Simulation summary

Zr4VWN6 (space group C2/m)
functional: r2SCAN+rVV10
remark: not the ground state; doubtful: the cell and its end members may not have kept one structure
ΔE_mix vs. Immm Zr2VN3 and Immm Zr2WN3: -21.37 meV atom⁻¹